Simulation summary

DFT (PBEsol) predicts that SrAuP (I-4m2) has an energy of formation of -0.87 eV/atom.
HSE06+D3(BJ) predicts that a sheet of Co2AsTe2 (remark: doubtful: it includes the strain energy of another functional's geometry) has an energy of formation of -0.11 eV/atom.
r2SCAN meta-GGA predicts that ScGaN2 (Pmc21) has an energy of formation of -1.25 eV/atom.
MACE-MPA-0 (machine-learned potential) predicts that LaOH (F-43m) has an energy of formation of -2.36 eV/atom.
WC gives CdZnY6N2 (Pmma) (2/2 SL) (remark: doubtful: it includes the strain energy of another functional's geometry) an energy of formation of -0.90 eV/atom.
MACE-MPA-0 (machine-learned potential) gives AgAlO2 (P63/mmc) an energy of formation of -2.09 eV/atom.
PET-OMat-S (machine-learned potential) gives Bi4Pb2ZnMg (P4/mmm) (2/2 SL) an energy of formation of 0.07 eV/atom.
DFT (PBEsol) predicts that FeMn2Ge3 (Cmmm) has an energy of formation of -0.20 eV/atom.
WC gives SnHgSrBa (P4/mmm) (1/1 SL) (remark: doubtful: it includes the strain energy of another functional's geometry) an energy of formation of -0.66 eV/atom.
PET-OMAD-S+D3(BJ) (machine-learned potential) predicts that GaAlAg2S4 (P2221) (2/2 SL) has an energy of formation of -0.68 eV/atom.
SCAN+rVV10 predicts that Hf3Zr3FeSe2 (P-62m) (1 + 1 superlattice) has an energy of formation of -0.74 eV/atom.
r2SCAN meta-GGA gives V5Nb5Ta2 (P2/m) (1/1 SL) an energy of formation of 0.08 eV/atom.